{"compound": "Ba4Te3O", "space_group": "Pm-3m", "method": "SCAN", "remark": "doubtful: it includes the strain energy of another functional's geometry", "energy of mixing from BaO and BaTe in the Fm-3m structure [meV/atom]": 340.9}